| compound | method | remark | enthalpy of activation at 298 K (one step) [kJ/mol] |
|---|---|---|---|
| the gas-phase reaction InMe2(NEtMe) → InHMe2 + MeN=CHMe | CCSD(T)//PBE0-D3(BJ) | not checked against measurements | 132.5 |